DFT results

NaInSe₂ (I4̄2d, no. 122) by DD-r²SCANH -> computed Eg^dir 3.079 eV
zincblende boron phosphide (F4̄3m, no. 216) by AFQMC -> B0 170 GPa; vs experimental value: bulk modulus 175 GPa (polycrystal, 298 K)
Ti₂NbTa₃N₆ (R3, no. 146) by DFT-PBEsol (remark: without LO-TO splitting) -> ω_max(Γ) 590 1/cm
rubidium hexafluorozirconate (Fm3̄m, no. 225) by PET-MAD-S 1.6 (machine-learned potential) -> E_form -3.7 eV/atom
Ti₄MoRu₃ (P4/mmm, no. 123) by BEEF-vdW -> E_form -0.6 eV/atom
L12 FePd3 (Pm-3m), +4.5% biaxial strain in the (110) plane by PBEsol+DMFT -> largest screened d-shell local moment in the paramagnetic phase 3.043 Bohr magnetons, maximum short-time (τ = 0) d-shell moment 3.134 Bohr magnetons
CdZnAl₄O₈ (R3m, no. 160) by DFT (LDA) -> cell volume per atom 10 Å³/atom
RuCuAl4 (R-3m) by DFT-r2SCAN -> electronic density of states near the Fermi level (within about 0.2 eV) 0.354 states/eV per atom, intraband plasma frequency ωp (isotropic average) 5.861 eV, Drude plasma frequency for light polarized in the basal plane 6.637 eV, intraband plasma frequency ωp (E ∥ c) 3.866 eV, orientation-averaged ρλ product 11.90 10⁻¹⁶ Ω m², ρλ figure of merit for basal-plane transport 9.494 10⁻¹⁶ Ω m²